A substitutional tin impurity at the germanium site in LaPd$_2$GeSb in Cmme (site fraction 1/6) was studied in HSE06 hybrid DFT, where its substitution energy equals 0.13 eV.
Within WC, a substitutional silver impurity at the copper site in Nb$_5$Cu$_4$Si$_4$ in I4/m (site fraction 1/12) (remark: doubtful: it includes the strain energy of another functional's geometry) is found to have a substitution energy of 0.97 eV.
A substitutional chlorine impurity at the sulfur site in Hf$_2$TiSSe$_5$ in P3m1 (site fraction 1/4) was studied in r2SCAN+D3(BJ)-ATM+SOC (remark: doubtful: it includes the strain energy of another functional's geometry), where its substitution energy equals 0.13 eV.
A substitutional tellurium impurity at the chlorine site (site 1 of 2) in FrAuCl$_3$ in I4/mmm (site fraction 1/24) was studied in r2SCAN meta-GGA (remark: doubtful), where its substitution energy equals 2.53 eV.
A substitutional aluminum impurity at the zinc site (site 1 of 3) in ordered Mg$_{1.5}$Zn$_{1.5}$La in R3m (site fraction 1/12) was studied in r2SCAN meta-GGA, where its substitution energy equals 0.21 eV.
Within r2SCAN+rVV10, a substitutional lead impurity at the calcium site in CaYS$_2$ in R-3m (site fraction 1/7) (remark: doubtful: it includes the strain energy of another functional's geometry) is found to have a substitution energy of 4.28 eV.
Within r2SCAN meta-GGA, a substitutional chlorine impurity at the sulfur site (site 2 of 2) in BaHf$_4$S$_8$ in R-3m (site fraction 1/16) is found to have a substitution energy of 0.59 eV.
B substituting for Cu in Cu3AsS4 in P-43m (1 in 12) was studied in r2SCAN meta-GGA, where its substitution energy equals 0.15 eV.
P substituting for C in HfZr2CN2 in I4/mmm (1 in 5) was studied in AM05 (remark: doubtful: it includes the strain energy of another functional's geometry), where its substitution energy equals 1.25 eV.
Within PET-OMat-S (machine-learned potential), a substitutional palladium impurity at the ruthenium site in Ta$_2$RuCo$_5$ in Cmmm (site fraction 1/4) is found to have a substitution energy of -0.27 eV.
A substitutional zinc impurity at the gallium site in Mg$_4$Au$_3$Ga in P4/mmm (site fraction 1/4) was studied in DFT (PBEsol), where its substitution energy equals 0.06 eV.
Within PET-OMAD-S (machine-learned potential), a substitutional arsenic impurity at the selenium site (6-fold site) in BaCu$_4$Se$_3$ in Cmcm (site fraction 1/12) is found to have a substitution energy of 0.73 eV.